When BiSr3O5 (P21/c) is calculated with r2SCAN meta-GGA, the formation enthalpy is -2.43 eV/atom. When CuLaBa3As4 (P2/c) is calculated with r2SCAN meta-GGA, the crystallographic density Dx is 5.34 g/cm^3, the energy above the convex hull of competing phases is 45 meV per atom and the E_coh is 4.07 eV/atom. We ran r²SCAN+DMFT at 600 K with a fixed double counting, paramagnetic on Ti5B6 (Cmmm) and found that its calculated paramagnetic-phase band gap from dynamical mean-field theory is 0.0 eV, its DMFT mass renormalization is 1.14, its DMFT Sommerfeld coefficient Cel/T per formula unit is 10.2 mJ/(mol K²), its largest unscreened (instantaneous) local moment along one axis within DMFT is 1.56 μ_B and its maximum persistent local moment μ_loc (one Cartesian component, paramagnetic DMFT) is 0.10 μ_B. We ran r2SCAN meta-GGA on CaMnSi (P4/nmm) and found that its net spin moment is 0.00 Bohr magnetons per atom. When Lu2HgSiO6 (P-1) is calculated with r²SCAN+rVV10, the crystallographic density Dx is 8.65 g/cm^3, the energy above the convex hull of competing phases is -2 meV per atom and the E_coh is 6.21 eV/atom. When LaF3 (Pmmn) is calculated with r2SCAN meta-GGA, the r2SCAN-calculated ε_inf is 2.97. When Nb3TaTiTe2Se6 (P63/mmc) is calculated with DFT (PBEsol), the formation enthalpy is -0.90 eV/atom. When Ga3KTe8Cl12 (R32) (start: HSE06) is calculated with G0W0 from HSE06, the minimum direct G0W0 band gap (HSE06 starting point) is 3.03 eV and the excess of the smallest direct quasiparticle bandgap over the fundamental one in one-shot GW from HSE06 is 0.05 eV. We ran r2SCAN meta-GGA on MnFeGe2 (Cm) and found that its crystallographic density Dx is 7.24 g/cm^3, its energy above the convex hull of competing phases is 86 meV per atom, its E_coh is 3.95 eV/atom and its Fermi-level density of states is 0.47 per eV per atom. We ran r²SCAN+rVV10 on OsSbTe (Pbca) and found that its calculated energy band gap is 0.65 eV. We ran r2SCAN meta-GGA on CuAl3O6 (R32) and found that its crystallographic density Dx is 4.58 g/cm^3, its energy above the convex hull of competing phases is 28 meV per atom and its E_coh is 5.78 eV/atom. When BaFe2TiO6 (R3m) is calculated with r²SCAN+U (remark: the magnetic order is undecided), the highest magnetic moment on any atom is 3.94 μ_B, the magnetization is 0.25 T and the energy gain of the FM state over the most stable alternative spin configuration is -197 meV per magnetic atom. We ran r2SCAN meta-GGA on Zn2KPo2 (P1) and found that its calculated energy band gap is 0.00 eV. When WMgNa4O6(11-1) (C2/m) is calculated with r²SCAN+rVV10, the valence band maximum below the vacuum level is 4.76 eV. When Sr5Ca2Hf7B14O42 (R3) is calculated with PBE0, the formation enthalpy is -3.09 eV/atom. We ran DD-r²SCANH on AlF3 (P41212) and found that its calculated energy band gap is 13.15 eV. Experimentally, AlF3 (R-3c) has a band gap of 11.0 eV (approximate value). When Fe3ZrSc2Ge3 (Pnma) is calculated with DFT (PBEsol), the bulk modulus is 153 GPa. When VSnPt2Se6 (Pmn21) is calculated with r²SCAN+rVV10 (remark: the magnetic order is undecided), the highest magnetic moment on any atom is 1.61 μ_B, the magnetization is 0.07 T, the unsigned degree of spin polarisation at EF is 54 % and the energy gain of the FM state over the most stable alternative spin configuration is 0.0 meV per magnetic atom. When CuMoO4 (Cmcm) is calculated with r²SCAN+U+rVV10, the formation enthalpy is -1.49 eV/atom. In experiments on CuMoO4 (P-1), the formation enthalpy is -226.6 kcal/mol. We ran r2SCAN meta-GGA on Ba3P4 (Fdd2) and found that its net spin moment is 0.00 Bohr magnetons per atom. We ran r2SCAN meta-GGA on MnHf6Te2 (P-62m) and found that its highest magnetic moment on any atom is 2.29 μ_B, its magnetization is 0.14 T, its unsigned degree of spin polarisation at EF is 7 % and its energy gain of the FM state over the most stable alternative spin configuration is 26.6 meV per magnetic atom. We ran r2SCAN meta-GGA on Be2W2C3 (R-3m) and found that its formation enthalpy is -0.21 eV/atom. When the (331) surface of Zn4SnGe4As6Te (F-43m) is calculated with r2SCAN meta-GGA, the surface energy is 0.70 J m⁻². When NbYO3 (I4/mmm) is calculated with r2SCAN meta-GGA, the mean atomic volume is 12.2 Å³/atom.